Calculated properties

| crystal | symmetry | case | theory | remark | result |
|---|---|---|---|---|---|
| clean Cu(111) surface | - | reaction SiMe2(nBu)(NMe2) → SiMe2(nBu)* + NMe2* (SiMe2(nBu)(NMe2) = butyl(dimethylamino)dimethylsilane), supercell area of 1.48 nm² | r2SCAN+rVV10 | - | Bader charge of the reacting Cu atom at the transition state 0.07 e; Bader charge of the reacting Si atom at the transition state 2.44 e; Bader charge of the reacting N atom at the transition state -1.12 e |
| bare RuAl(110) surface | - | C atom (bonded to N and 2 C; C-N 1.35 Å, C-C 1.41 to 1.43 Å) of intact adsorbed benzotriazole, at a coverage of 1.00/nm² | RPBE ΔSCF on r2SCAN+rVV10 geometries | its lab check passed, but had no case like this | core-level C 1s binding energy (from the Fermi level, calibrated to one measured line) 285.38 eV |
| monoclinic hafnium oxide | - | palladium replacing hafnium (Pd_Hf), total spin moment of 1 μB in the -1 charge state and 0 μB in the -2 charge state, with a metastable structure in the -2 charge state | HSE | a lower electronic state was found; such values missed their lab check | relaxation energy (charge -1, from the geometry of charge -2) 1.07 eV; Huang Rhys factor (charge -1, from the geometry of charge -2) 26; effective phonon energy (charge -1, along the -1/-2 configuration coordinate) 35 meV; relaxation energy (charge -2, from the geometry of charge -1) 1.09 eV; Huang Rhys factor (charge -2, from the geometry of charge -1) 28; effective phonon energy (charge -2, along the -1/-2 configuration coordinate) 32 meV |
| decomposition of surface-bound N2H4 to surface-bound NH2NH and H on Ir(111) with 7.8 coadsorbed NH per nm² | - | A = 1.03 nm² | harmonic transition-state theory on r2SCAN+rVV10//rev-vdW-DF2 | the same calculation in rev-vdW-DF2 missed its lab check on clean surfaces' barriers; the layer rearranges into a higher form than its reference, and a lower one may exist | log10 of the forward rate constant in s⁻¹ (200 °C) 4.5; log10 of the forward rate constant in s⁻¹ (300 °C) 5.9; log10 of the forward rate constant in s⁻¹ (400 °C) 7.0; log10 of the backward rate constant in s⁻¹ (300 °C, per site at unit coverages) 4.3 |
| CH3Cl adsorbate on Rh(211) | - | - | detailed balance with unit sticking on rev-vdW-DF2 | this method missed its lab check on binding energies | log10 of the desorption rate constant in s⁻¹ (200 °C) 6.5; log10 of the desorption rate constant in s⁻¹ (300 °C) 7.9; log10 of the desorption rate constant in s⁻¹ (400 °C) 8.9 |
| ionizing collision of an electron with a free TaCl4(NSi2H6) molecule producing TaCl3(NSi2H6) + Cl⁺ + 2e | - | - | PBE0-D3(BJ)//ωB97X-D3(BJ) | not checked against measurements | thermochemical threshold energy at 0 K 16.84 eV |
| 3C polytype of SiC (F-43m) in which tellurium substitutes for 0.926% of the silicon atoms (4.5×10²⁰ dopants per cm³) | - | periodic charge-neutral doping, pristine r2SCAN lattice constants, SOC not included | TASK on r2SCAN geometries | the same calculation in HSE06 missed its lab check | theoretical change in the band gap on doping (between the host-like band edges) -0.084 eV |
| gaseous HfCpMe2 | - | name: (cyclopentadienyl)dimethylhafnium | PBE0-D3(BJ)//ωB97X-D3(BJ) | not checked against measurements | vertical ionization energy 6.20 eV; adiabatic ionization energy 5.89 eV; vertical electron affinity 0.16 eV; adiabatic electron affinity 0.25 eV; anion vertical detachment energy 0.30 eV |
| tetragonal ZrO2 in P42/nmc with Ce on 6.25% of cation sites, dopants filling adjacent cation planes in sequence, normal to c of the polar phase | - | variable-cell relaxation to zero stress, Zr30Ce2O64 supercell | GGA-PBEsol | not checked against measurements | mean optical permittivity 5.74 |
| NH2-terminated α-cristobalite SiO2(101) (4.9 NH2/nm²) | - | band of the antisymmetric Si-C stretch of CH3 bonded to Si (mixed with the rock of CH3 bonded to Si; motion of the slab's own bonds; the lower in wavenumber of 2 such; one mode per cell) at the reacting site after the step N-H* + SiMe3(NMe2) → N-SiMe3* + HNMe2, simulation cell of 1.6 nm² | r2SCAN+rVV10 | such values missed their lab check in r2SCAN+rVV10; one of several forms of this termination; the product may have lower forms; less sure, as it couples to atoms that were held | harmonic wavenumber 681 cm-1 |
| gallium nitride (GaN) | - | silicon replacing nitrogen (Si_N), charge -1, C3v symmetry, local vibrational mode: the highest of 2, 2-fold degenerate, in a phonon gap | HSE06 at r2SCAN's lattice | its lab check passed, but had no case like this | harmonic wavenumber 518 cm-1 |
| TiSi2 | Fddd | C54 structure, axes b < a < c, in tension along [101], other stresses relaxed | r²SCAN | - | transverse strain (along [010], at 1% tensile strain) -0.1 %; transverse strain (along [010], at 2.5% tensile strain) -0.2 %; transverse strain (along [010], at 5% tensile strain) -0.5 %; transverse strain (along [010], at 7.5% tensile strain) -0.7 %; transverse strain (along [010], at 10% tensile strain) -1.0 %; transverse strain (along [010], at 12.5% tensile strain) -1.4 % |
| wurtzite Al0.67Sc0.33N(0001) capacitor with short-circuited Al(111) electrodes | - | 8 cation planes thick, ordered alloy with zigzag chains of the rarer cation, fcc Al strained to fit the film, abrupt single-domain model, with 2/3 N added for each outermost cation at its top interface, polarized toward the top interface | RPBE on r2SCAN+rVV10 geometries | not checked against measurements; an electrode reconstructed | out-of-plane electric field in the film (negative if it opposes the polarization) 0.1 MV/cm |
| two H atoms trapped in an O vacancy in low-density amorphous InGaZnO4 (ρ = 4.75 g/cm³) | - | - | r²SCAN | a learned potential made the glass; not checked against measurements | standard deviation over sites of the lowest single-hop barrier (charge 0, H moves among the metals) 0.33 eV |
| h-boron nitride | - | silicon replacing nitrogen (Si_N) | r2SCAN+rVV10 | - | distance from the Si atom to its nearest neighbour, B (charge -1) 1.88 Å; displacement of the Si atom from the lattice site (charge -1) 1.15 Å |
| zinc oxide (ZnO) | - | cobalt replacing zinc (Co_Zn), most stable geometry for each charge state | r²SCAN | not checked against measurements | relaxation volume (charge 0) 0.0 Å³; slope of the formation energy with tensile biaxial strain in the (001) plane (charge 0) 0 meV/%; slope of the formation energy with tensile strain under uniaxial stress along [100] (charge 0) 0 meV/% |
| wurtzite Al0.75Sc0.25N with Y on 8.33% of the cation sites | - | (0001) film at 0% biaxial strain, one quasi-random Al32Sc12Y4N48 cell | DFT-LDA | the same calculation in r2SCAN+rVV10 missed its lab check | optical permittivity perpendicular to c 5.44; optical permittivity along c 5.68 |
| otherwise H-terminated Si(001)-2×1 | - | band of the Si-H stretch of SiH bonded to Cl and two Si (one mode per cell) at the reacting site before the step Cl* + H* → HCl(g) (with both atoms from the first of two neighbouring top atoms that aren't dimerised (SiH-Cl and SiH-H); each site atom also has an outer H), simulation cell of 2.4 nm² | rev-vdW-DF2 | - | mean length of the stretching bonds 1.503 Å |
| fragmentation of gaseous Sn(NCO)4 into Sn(NCO)3 and NCO⁻ upon electron capture | - | - | r2SCAN-D4//ωB97X-D3(BJ) | not checked against measurements | thermochemical threshold energy at 0 K -0.05 eV |
| bilayer HfS2 (antiparallel, AbC AcB stacking) | - | in-plane lattice strained -4% along both axes, site letters run upward, cations lowercase and anions uppercase | optB86b-vdW | not checked against measurements | electrostatic potential step (vacuum above minus below) 82.6 mV; interlayer shear mode of rigid layers 13.2 cm-1; interlayer breathing mode of rigid layers 31.7 cm-1; mean electrostatic potential at the upper layer's atoms minus the lower's 70.2 mV |
| amorphous InGaO_x (In/Ga = 1/2) | - | Ga atom (bonded to 5 O; to 6 O without the defect; 2.24 Å from the defect) at an O vacancy holding one H (charge +1; as H on metal; the missing O was bonded to 4 Ga; nearest metals Ga at 1.8 Å, Ga at 2.0 Å, Ga at 2.2 Å, Ga at 2.2 Å and Ga at 3.3 Å) | r²SCAN | such values missed their lab check; a learned potential made the glass | quadrupole coupling C_Q of ⁷¹Ga 20.6 MHz; field-gradient asymmetry η 0.76 |
| elementary step RhH(PF3)* → Rh(PF3)* + H* on the Si-terminated (011) surface of MnP-type RhSi (axes b < a < c) | - | - | r2SCAN+rVV10//rev-vdW-DF2 | the same calculation in rev-vdW-DF2 missed its lab check | activation barrier from the adsorbed reactant 0.80 eV |
| wurtzite-type GaN with boron substituted on 20.8% of the cation sites | - | σ = 0, single SQS configuration, Ga38B10N48 | r2SCAN+rVV10 | - | volume per cation site 20.13 Å³; c/a ratio 1.653; mean internal parameter u 0.3805 |
| TaN | P-6m2 | H migration by the interstitial mechanism, at the highest saddle for diffusion along [001], H next to 1 N | r²SCAN | - | Bader charge of H 0.34 e; Bader volume of H 1.6 Å³ |